Simulation summary

r2SCAN run on intermetallic Sc2Pd3Ga (0001) (P-3m1, #164) finished: γ_surf = 1.4 J/m^2
r2SCAN run on strontium nickel osmium oxide Sr3NiOs2O9 (P-3m1, #164), (11-21) face (remark: may be polar) finished: γ_surf = 1.3 J/m^2
r2SCAN run on cadmium zinc sulfide Cd3ZnS4 (P-43m, #215), (100) face finished: γ_surf = 0.7 J/m^2
r2SCAN run on zinc titanium nitride ZnTi6N4 (Cmcm, #63), (001) face finished: γ_surf = 2.2 J/m^2
r2SCAN run on Mg4Te3S (100) (Pmm2, #25) finished: γ_surf = 0.4 J/m^2
r²SCAN+rVV10 run on calcium bismuth niobium oxide CaBi2Nb2O9 (Cmc21, #36), (511) face finished: γ_surf = 1.1 J/m^2
r2SCAN run on nickel iridium silicide NiIr3Si2 (P-4m2, #115), (111) face, spin-restricted finished: γ_surf = 2.2 J/m^2
r2SCAN run on half-Heusler SnPtTi (331) (remark: may be polar) finished: γ_surf = 1.9 J/m^2